According to r2SCAN+rVV10, hexagonal WSeS (P-6m2) (temperature: 300) has a mean lattice thermal conductivity with one isotope of each element at 300 K by the Boltzmann equation in r2SCAN of 95.05 W/(m K), a share of the heat-carrying phonons' scattering that is by four-phonon collisions at 300 K by the Boltzmann equation in r2SCAN of 4.7 % and a free path beyond which half of the heat is carried at 300 K by the Boltzmann equation in r2SCAN of 293.3 nm.
At the r2SCAN+rVV10 level, trigonal Mo2SiS6 (P-3m1) (temperature: 300) shows a mean lattice thermal conductivity with one isotope of each element at 300 K by the Boltzmann equation in r2SCAN of 58.76 W/(m K), a share of the heat-carrying phonons' scattering that is by four-phonon collisions at 300 K by the Boltzmann equation in r2SCAN of 2.0 % and a free path beyond which half of the heat is carried at 300 K by the Boltzmann equation in r2SCAN of 124.3 nm.
According to r2SCAN, Zn3Be11S13 (P1) (temperature: 300) has a mean lattice thermal conductivity with one isotope of each element at 300 K by the Boltzmann equation in r2SCAN of 18.60 W/(m K), a share of the heat-carrying phonons' scattering that is by four-phonon collisions at 300 K by the Boltzmann equation in r2SCAN of 8.2 % and a free path beyond which half of the heat is carried at 300 K by the Boltzmann equation in r2SCAN of 34.5 nm.
At the r2SCAN+rVV10 level, tetragonal ordered BeSe0.8S0.2 (P-4m2) (temperature: 300) shows a mean lattice thermal conductivity with one isotope of each element at 300 K by the Boltzmann equation in r2SCAN of 109.07 W/(m K), a share of the heat-carrying phonons' scattering that is by four-phonon collisions at 300 K by the Boltzmann equation in r2SCAN of 6.2 %, a free path beyond which half of the heat is carried at 300 K by the Boltzmann equation in r2SCAN of 150.3 nm and a rise in the lattice thermal conductivity in r2SCAN with dispersion forces at 300 K with one isotope of each element of 73.2 %.
According to r2SCAN+rVV10, orthorhombic GaRbO2 (Pbca) (temperature: 300) has a mean lattice thermal conductivity with one isotope of each element at 300 K by the Boltzmann equation in r2SCAN of 1.30 W/(m K), a share of the heat-carrying phonons' scattering that is by four-phonon collisions at 300 K by the Boltzmann equation in r2SCAN of 27.5 % and a free path beyond which half of the heat is carried at 300 K by the Boltzmann equation in r2SCAN of 9.0 nm.
At the r2SCAN level, tetragonal Th11Cr3Lu6O40 (P-42m) (temperature: 300) shows a mean lattice thermal conductivity with one isotope of each element at 300 K by the Boltzmann equation in r2SCAN of 6.39 W/(m K), a share of the heat-carrying phonons' scattering that is by four-phonon collisions at 300 K by the Boltzmann equation in r2SCAN of 7.3 % and a free path beyond which half of the heat is carried at 300 K by the Boltzmann equation in r2SCAN of 24.2 nm.
According to r2SCAN+rVV10, MgSi2P2Cl2 (R-3m) (temperature: 300) has a mean lattice thermal conductivity with one isotope of each element at 300 K by the Boltzmann equation in r2SCAN of 29.87 W/(m K), a share of the heat-carrying phonons' scattering that is by four-phonon collisions at 300 K by the Boltzmann equation in r2SCAN of 9.0 % and a free path beyond which half of the heat is carried at 300 K by the Boltzmann equation in r2SCAN of 108.0 nm.
According to r2SCAN+rVV10, tetragonal Be11SrAs2P6 (I-4m2) (temperature: 300) has a mean lattice thermal conductivity with one isotope of each element at 300 K by the Boltzmann equation in r2SCAN of 9.02 W/(m K), a share of the heat-carrying phonons' scattering that is by four-phonon collisions at 300 K by the Boltzmann equation in r2SCAN of 9.1 % and a free path beyond which half of the heat is carried at 300 K by the Boltzmann equation in r2SCAN of 13.9 nm.